When a neutral O vacancy in LaMgNO (space group Pmc2₁) (pure-element reservoirs, 32-atom supercell) is calculated with vdW-DF2 (remark: doubtful: it includes the strain energy of another functional's geometry), the energy of formation is 6.55 eV.
We ran r2SCAN on a neutral Pd vacancy (site 1 of 4) in ScCr2Pd9 (space group P4/mmm) (48-atom cell, from the pure elements) (remark: not the ground state) and found that its energy of formation is 1.59 eV.
We ran LDA on neutral interstitial F in Al₄InCuO₈ (space group F4̄3m) (pure-element reservoirs, 28-atom supercell) (remark: doubtful: it includes the strain energy of another functional's geometry) and found that its energy of formation is -0.68 eV.
We ran PET-MAD-S 1.6 (machine-learned potential) on a neutral Rh-on-Al antisite in RhPtAl2 (space group Cmmm) (32-atom cell, from the pure elements) and found that its energy of formation is 1.48 eV.
When neutral As on the C site (next to 6 Zr) in NbZrCAs (space group P3̄m1) (pure-element reservoirs, 32-atom supercell) is calculated with HSE06 (remark: doubtful: it includes the strain energy of another functional's geometry), the energy of formation is 1.43 eV.
We ran optB86b-vdW on a neutral In vacancy in GaInPd₂Ti₂ (space group P6̄m2) (pure-element reservoirs, 36-atom supercell) (remark: doubtful: it includes the strain energy of another functional's geometry) and found that its energy of formation is 1.19 eV.
We ran SCAN on a neutral Cd vacancy (next to 3 S and 1 Se) in Mg3Cd3S5Se (space group Pm) (24-atom cell, from the pure elements) (remark: doubtful: it includes the strain energy of another functional's geometry) and found that its energy of formation is 4.23 eV.
We ran LDA on a neutral As vacancy (site 5 of 5) in GaIn₇As₅Sb₃ (space group Pm) (pure-element reservoirs, 32-atom supercell) (remark: doubtful: it includes the strain energy of another functional's geometry) and found that its energy of formation is 2.47 eV.
When neutral Nb on the Hf site (site 2 of 2) in NbHf₅N₆ (space group R32) (pure-element reservoirs, 48-atom supercell) is calculated with PBEsol, the energy of formation is 1.28 eV.
We ran PET-OMAD-S (machine-learned potential) on a neutral Sb vacancy in La₄SbN₂ (space group P2₁/m) (pure-element reservoirs, 28-atom supercell) and found that its energy of formation is 2.59 eV.
We ran PET-MAD-S 1.6 (machine-learned potential) on a neutral C vacancy (site 2 of 3) in Si5C3 (space group P3m1) (32-atom cell, Si-rich) and found that its energy of formation is 0.41 eV.
We ran PBEsol on a neutral In vacancy (next to 1 Co and 8 In) in In₈Co (space group P31m) (In-rich environment, 27 atoms per supercell) and found that its energy of formation is 0.68 eV.
We ran SCAN+rVV10 on neutral P on the Se site (site 3 of 3) in La₈P₃Se₅ (space group R3̄m) (pure-element reservoirs, 32-atom supercell) (remark: doubtful: it includes the strain energy of another functional's geometry) and found that its energy of formation is 0.91 eV.
We ran LDA on a neutral Mn vacancy in CoMnP₆ (space group C2/m) (pure-element reservoirs, 32-atom supercell) (remark: doubtful: it includes the strain energy of another functional's geometry) and found that its energy of formation is 3.78 eV.
When a neutral Ba vacancy in IrBa₂O₆ (space group Fm3̄m) (pure-element reservoirs, 72-atom supercell) is calculated with r²SCAN+SOC (remark: doubtful: it includes the strain energy of another functional's geometry), the energy of formation is 9.06 eV.
We ran HSE06 on a neutral Cr vacancy (next to 8 Cr) in Cr₃W (space group Fm3̄m) (W-rich environment, 32 atoms per supercell) (remark: doubtful: it includes the strain energy of another functional's geometry) and found that its energy of formation is 4.73 eV.
We ran PET-OMat-S (machine-learned potential) on a neutral W self-interstitial in MoW₃Se₂Te₆ (space group P3m1) (pure-element reservoirs, 36-atom supercell) (remark: doubtful: it includes the strain energy of another functional's geometry) and found that its energy of formation is 3.51 eV.
We ran vdW-DF-cx on neutral S on the Se site in PtSnS₃Se (space group C2/m) (pure-element reservoirs, 48-atom supercell) (remark: doubtful: it includes the strain energy of another functional's geometry) and found that its energy of formation is -0.37 eV.
We ran r2SCAN on a neutral Eu vacancy in EuMoO4Cl (space group C2/m) (28-atom cell, from the pure elements) and found that its energy of formation is 12.36 eV.
When a neutral S vacancy (next to 2 Ti and 1 V) in MoTiV₂S₈ (space group Pmm2) (pure-element reservoirs, 24-atom supercell) is calculated with r²SCAN+D3(BJ), the energy of formation is 1.70 eV.
When a neutral Si vacancy (site 1 of 3) in Pt₄Ti₄GeSi₃ (space group R3m) (pure-element reservoirs, 36-atom supercell) is calculated with HSE06 (remark: doubtful: it includes the strain energy of another functional's geometry), the energy of formation is 4.73 eV.
We ran r²SCAN+SOC on a neutral Ag vacancy in Zn₅AgPt₄ (space group P4/mmm) (pure-element reservoirs, 40-atom supercell) (remark: doubtful: it includes the strain energy of another functional's geometry) and found that its energy of formation is 0.54 eV.
When a neutral O vacancy (next to 4 Ca and 1 Pt) in PtCa₂O₄ (space group Pbam) (pure-element reservoirs, 28-atom supercell) is calculated with PBEsol, the energy of formation is 3.67 eV.
When a neutral He interstitial in YLuS3 (space group Cmcm) (30-atom cell, from the pure elements) is calculated with PBEsol, the energy of formation is 1.20 eV.
When a neutral Se vacancy (site 2 of 2) in AgSe₂O₅ (space group P1̄) (pure-element reservoirs, 32-atom supercell) is calculated with r²SCAN+D3(BJ) (remark: doubtful: it includes the strain energy of another functional's geometry), the energy of formation is 3.96 eV.
When a neutral Pt vacancy (next to 6 Se) in TiPt2SSe5 (space group P3m1) (36-atom cell, from the pure elements) is calculated with HSE06+D3(BJ) (remark: doubtful: it includes the strain energy of another functional's geometry), the energy of formation is 4.05 eV.
We ran OFR2 on a neutral Sn interstitial in SrZnGa2Sn (space group Imm2) (25-atom cell, from the pure elements) (remark: doubtful: it includes the strain energy of another functional's geometry) and found that its energy of formation is 2.82 eV.
We ran PBEsol on a neutral La vacancy in PdLaGeP (space group P4/nmm) (pure-element reservoirs, 32-atom supercell) and found that its energy of formation is 5.27 eV.
We ran PET-MAD-S 1.6 (machine-learned potential) on neutral Ga on the Sb site (next to 1 Ga and 3 In) in Ga₂In₄As₃Sb₃ (space group P1) (pure-element reservoirs, 36-atom supercell) and found that its energy of formation is 1.21 eV.
We ran r2SCAN on a neutral P-on-As antisite (next to 1 Ga and 3 In) in In2Ga2P3As (space group Pm) (32-atom cell, from the pure elements) and found that its energy of formation is -0.10 eV.
We ran HSE06 on a neutral C interstitial in Ag2GaAl6 (space group C2/m) (27-atom cell, from the pure elements) (remark: doubtful: it includes the strain energy of another functional's geometry) and found that its energy of formation is 1.48 eV.
We ran r²SCAN+SOC on neutral In on the Al site in AlInAg₆ (space group R3̄) (pure-element reservoirs, 32-atom supercell) and found that its energy of formation is -0.21 eV.